Calculated properties

With DFT-r2SCAN, we obtain for tetragonal Cu2TaHfGe4 (P4mm) a N_5d(EF) of Hf in states/(eV·Hf atom) of 0.31, a N_5d(EF) of Ta in states/(eV·Ta atom) of 0.33, a N_3d(EF) of Cu in states/(eV·Cu atom) of 0.051, a N_4s(EF) of Ge in states/(eV·Ge atom) of 0.012 and a N_4p(EF) of Ge in states/(eV·Ge atom) of 0.12.